DFT results

amorphous InGaZnO4 (cooled at 270 K/ps), Ga atom (bonded to 5 O; 2.98 Å from the defect) at an O vacancy (charge +2; the missing O was bonded to 1 In and 2 Ga; nearest metals Ga at 2.1 Å, In at 2.2 Å, Ga at 2.4 Å, Zn at 3.0 Å and Ga at 3.0 Å) by HSE06 on r2SCAN geometries (remark: such values missed their lab check; a learned potential made the glass; includes a lasting rearrangement of the glass) -> ⁷¹Ga quadrupolar coupling constant C_Q 6.7 MHz